DFT results

- Fe2Nb (space group Fd-3m): r2SCAN meta-GGA Nb 4d PDOS at E_F (states/eV/Nb atom) 1.71, Fe 3d PDOS at E_F (states/eV/Fe atom) 0.62